r2SCAN molecular dynamics run on (111) face of silicon with every top atom singly terminated by hydrogen and a subsequent HF loading of 5.2 nm⁻², recoil ejection of H from the surface, primary knock-on atom H, 1.44 Å deeper than the outermost atom, 1 H–Si bond to the slab, directed along the normal toward vacuum, 1.15 nm² cell, 0 K (remark: this method missed its lab check on differences between elements' cohesive energies) finished: recoil energy at the ejection threshold = 4.06 eV, recoil threshold in units of the frozen-atom removal energy = 1.09